First-principles data

Crystal & Symmetry & Case & Theory & Remark & Result \\
\hline
La$_2$CoPtO$_6$ (lanthanum cobalt platinum oxide) & P2$_1$/c & (010)-oriented surface, film 8.7 angstroms in thickness & PBEsol & - & largest spin moment on one atom 2.548 μB \\
Rb$_2$NaCrF$_6$ (rubidium sodium chromium fluoride) & Fm-3m & (110)-oriented surface, film 11.9 angstroms in thickness & PBEsol & - & largest spin moment on one atom 2.494 μB \\
Mn$_2$CoAl intermetallic & F-43m & - & OFR2 & doubtful: the moment doesn't fit the electron count, so bands are partly filled on this k-mesh & largest spin moment on one atom 3.459 μB \\
CoC4N2H4Cl2 & - & sheet & LDA+U & - & largest spin moment on one atom 2.603 μB \\
Cd$_2$CuP$_2$O$_8$ (001) surface & P-1 & film 6.5 angstroms in thickness & PBEsol & - & largest spin moment on one atom 0.612 μB \\
RbTiSe2 & C2/c & (001) surface, 11.0 Å film & r²SCAN+rVV10 & - & largest spin moment on one atom 0.871 μB \\
Sc$_2$ZnSnN$_4$ (scandium zinc tin nitride) & Pm & neutral tin monovacancy ($\mathrm{V_{Sn}}$), 32-atom supercell & r²SCAN+D3(BJ) & - & largest spin moment on one atom 0.663 μB \\
germanium(IV) nitride (Ge$_3$N$_4$) & I4$_1$/amd & germanium-site ruthenium ($\mathrm{Ru_{Ge}}$) (6-fold site), 1 in every 12 substituted & r²SCAN & doubtful & largest spin moment on one atom 1.281 μB \\
wolframite-type nickel molybdate (001) surface & P2/c & film 9.7 angstroms in thickness & HSE06 & not the ground state & largest spin moment on one atom 1.703 μB \\
IrNi$_3$Cu$_2$ intermetallic & P-3m1 & - & LDA & doubtful & largest spin moment on one atom 0.230 μB \\
Ca5CoO6 & C2/m & - & LDA & - & largest spin moment on one atom 2.530 μB \\
Mn$_2$NiO$_8$ (manganese nickel oxide) & P-3 & two-dimensional structure, 1L & HSE06 & - & largest spin moment on one atom 1.634 μB \\
UScS$_3$ (uranium scandium sulfide) & Cmcm & - & HISS & - & largest spin moment on one atom 2.429 μB \\
RaFeTeO$_6$ & P312 & - & PBEsol & - & largest spin moment on one atom 1.629 μB \\
Cr4SnS8 & F-43m & - & HSE12s & - & largest spin moment on one atom 3.034 μB \\
NiC$_2$N$_2$SeS & Cm & - & mBJ & - & largest spin moment on one atom 1.616 μB \\
K2BaMnV2O8 & P-3m1 & - & PBEsol & - & largest spin moment on one atom 4.128 μB \\
Cu2CoSnSe4 & I-42m & - & PBEsol & - & largest spin moment on one atom 1.835 μB \\
MnRh2S4 & I41/amd & - & SOGGA11 & - & largest spin moment on one atom 3.918 μB \\
FeCuO$_3$ (iron copper oxide) & R-3 & (0001)-oriented surface, film 18.2 angstroms in thickness & r²SCAN+rVV10 & not the ground state & largest spin moment on one atom 1.984 μB \\
RbKPtTe2 & Imm2 & neutral Rb vacancy, 40-atom cell & LC-ωPBE & - & largest spin moment on one atom 0.104 μB \\
Sc4V3FeO12 & P-1 & - & HSE06 & - & largest spin moment on one atom 4.149 μB \\
thulium (Tm) & - & film, in (001) orientation,, approx. thickness 8 Å, Y instead of the outermost Tm & PBEsol & - & largest spin moment on one atom 1.179 μB \\
Li2ReBr6 & P-31m & sheet, 2 layers & r²SCAN+rVV10 & not the ground state & largest spin moment on one atom 2.204 μB \\
Ba4Al5 & P63/mmc & Cs substituting for Ba (10-fold site), 1 in 16 & r²SCAN & doubtful & largest spin moment on one atom 0.086 μB \\
Cr2TeO6 & - & (001) film, about 9 Å thick & HSE06 & - & largest spin moment on one atom 2.576 μB \\
Pb$_2$FeBiO$_6$ (lead iron bismuth oxide) & C2/m & (010)-oriented surface, film 8.5 angstroms in thickness & HSE06 & not the ground state & largest spin moment on one atom 4.151 μB \\
CeTeCl & P4/nmm & - & PBEsol+SOC & doubtful: the run may have ended in a false, metastable or unconverged electronic or spin state & largest spin moment on one atom 0.886 μB; largest orbital moment on one atom, in size 1.084 μB \\
NaTl$_2$CrCl$_6$ (sodium thallium chromium chloride) & P-3m1 & (10-10)-oriented surface, film 17.9 angstroms in thickness & PBEsol & - & largest spin moment on one atom 2.720 μB \\
CrSeI & P2$_1$/m & two-dimensional structure, 2L & TM & - & largest spin moment on one atom 3.056 μB \\
La2O3-type uranium sesquinitride & - & - & HISS & - & largest spin moment on one atom 1.322 μB \\
VPtSe4 & C2/m & - & r²SCAN+D3(BJ) & - & largest spin moment on one atom 1.292 μB \\